Compound	Space group	System	Theory	Remark	Result	experiment
InGa7Se7S	No. 156	+1% uniaxial strain parallel to [11-20]	PBE+D3(BJ)	-	hole mass (harmonic mean over directions) 0.214 m_e; energy relative to the unstrained cell 0.589 meV/atom; uniaxial stress, positive in tension 0.792 GPa	-
C36 TiCo2	P63/mmc	-2% uniaxial strain along [0001]	MEAM (force field)	-	energy relative to the unstrained cell 3.783 meV/atom; uniaxial stress, positive in tension -5.021 GPa	-
samarium rhenium iron germanide SmRe3FeGe2	No. 58	-	GGA-PBE	-	volume 16.8 Å³ per atom	-
intermetallic ErZnPb	No. 216	-3% biaxial strain parallel to (001)	GGA-PBEsol	not the ground state	density of states within about 0.2 eV of the Fermi level 2.293 states/eV per atom; mean Fermi velocity 0.794 10⁵ m/s; spin polarisation near the Fermi level -89.86 %; largest spin moment on one atom 2.348 μB; energy relative to the unstrained cell 15.79 meV/atom; mean in-plane stress, positive in tension -3.644 GPa	-
indium aluminum arsenide In3AlAs4	No. 160	-	SCAN	doubtful: it includes the strain energy of another functional's geometry	energy of formation -0.37 eV per atom	-
zinc blende aluminum antimonide	-	ε_biax = +2.4% in the (111) plane, all other strains zero	GGA-PBEsol	-	mean electron mass 0.16 electron masses	unstrained AlSb (F-43m): electron mass = 0.39 m_e (300 K)
Co3NiSi8	R-3m	-	PET-OMat-S (machine-learned potential)	-	volume 12.9 Å³ per atom	-
B2 PdCu	Pm-3m	at 3 GPa	GGA-PBEsol	-	mean Fermi velocity 3.737 10⁵ m/s; Drude plasma energy (mean over directions) 6.021 eV; resistivity times mean free path, ρλ (mean over directions) 8.532 10⁻¹⁶ Ω m²	-
potassium lanthanum tin oxide KLaSn2O6	No. 123	-	DFT-LDA	-	mean electron mass 0.18 electron masses	-
intermetallic Hf3W3Ga2	No. 155	-	AM05	doubtful: it includes the strain energy of another functional's geometry	energy of formation 0.02 eV per atom	-
GaAlNAs	P3m1	-	PET-OMat-S (machine-learned potential)	-	lowest optical phonon at the zone centre (negative if imaginary) 92.23 cm⁻¹	-
CuAl7	C2/m	-	DFT-LDA	-	density of states within about 0.2 eV of the Fermi level 0.373 states/eV per atom	-
intermetallic HfMn4Al8	No. 139	-	BLYP	-	volume 14.7 Å³ per atom	-
NaLaO2 (sodium lanthanum oxide)	No. 166	-	GGA-PBE	-	volume 16.7 Å³ per atom	-
intermetallic Co6Pd	No. 12	-2.4% biaxial strain parallel to (001)	GGA-PBEsol	-	longest distance from Pd to its first shell of neighbours 2.579 Å; strain normal to the (001) plane 2.678 %	-
tantalum titanium silicide TaTi3Si4	No. 47	+3% uniaxial strain parallel to [100]	GGA-PBE	-	density of states within about 0.2 eV of the Fermi level 0.607 states/eV per atom	-